Calculations on RbHS (rubidium hydrogen sulfide) (P21/m) with DFT (r2SCAN) yield a m_e* of 0.42 m_0.
Calculations on Ba3V2O8 (barium orthovanadate) (R-3m) with DFT (r2SCAN) yield a m_e* of 2.63 m_0.
Calculations on Tl5O2Cl (Pm) with DFT (r2SCAN) yield a m_e* of 0.31 m_0.
With r²SCAN+D4, we obtain for NbSeBr (R3m) a m_e* of 0.78 m_0.
With DFT (r2SCAN), we obtain for PdLaRbO3 (C2/m) a m_e* of 0.49 m_0.
Calculations on CuSeCN (copper selenocyanate) (P63mc) with r²SCAN+D4 yield a m_e* of 0.97 m_0.
Calculations on HfS3 (hafnium trisulfide) (P21/m) with r²SCAN+rVV10 yield a m_e* of 0.66 m_0.
With DFT (r2SCAN), we obtain for Hf3Ba4PoO12 (I4/m) a m_e* of 0.57 m_0.
Calculations on AsTeI (P3m1) with DFT (r2SCAN) yield a m_e* of 0.53 m_0.
Calculations on Sn2KBr5 (I4/mcm) with r²SCAN+rVV10 yield a m_e* of 0.43 m_0.
Calculations on TlInS2 (thallium indium disulfide) (I-42d) with DFT (r2SCAN) yield a m_e* of 0.96 m_0.
Calculations on MoSeS (molybdenum sulfide selenide) (P-6m2) with DFT (r2SCAN) yield a m_e* of 0.65 m_0.
With DFT (r2SCAN), we obtain for rhombohedral K2Sn2O3 (R-3m) a m_e* of 0.48 m_0.
With DFT (r2SCAN), we obtain for MgYCI (P-3m1) a m_e* of 1.07 m_0.
Calculations on Cr2SeS2 (P-1) with DFT (r2SCAN) yield a m_e* of 1.19 m_0.
With DFT (r2SCAN), we obtain for NbTaSe2Cl2 (Pmn21) a m_e* of 0.71 m_0.